With r2SCAN+rVV10, we obtain for SiH(NMe2)3 adsorbed on Ru(0001), with a full layer of H in fcc hollows (coverage 0.99 per nm², intact) a shortest nonbonded distance from adsorbate H to surface Ru of 2.61 Å.